First-principles data

r²SCAN run on Co3Fe2Mn6Ge in Amm2, no. 38 (remark: doubtful: it includes the strain energy of another functional's geometry) finished: enthalpy of mixing ΔH_mix from the Cmmm end members Mn6Co5Ge and Mn6Fe5Ge = -2.695 meV/atom